First-principles data

crystal  space group  theory  density of states N(E) averaged over approximately E_F ± 0.4 eV [states/eV per atom]
cubic PdAlPb  F-43m  DFT (PBEsol)  0.339